Computed values

Task: estimate the DFT-PBEsol result for V$_{4}$Cr$_{3}$ (space group Cm).
Answer: bulk modulus K 231 GPa

Q: What does DFT (r2SCAN) give for the (100) surface of La2NiGaSi2 (space group Imm2) (6.2 Å film)?
A: The vacuum work function is 3.62 eV.